Formula & Space group & Method & Remark & Energy of mixing from MgRuO4F and MgRuO4Cl in the C2/m structure [meV/atom] \\
\hline
Mg2Ru2O8ClF & Cm & SevenNet-l3i5 (machine-learned potential) & doubtful: the cell and its end members may not have kept one structure & 3.531 \\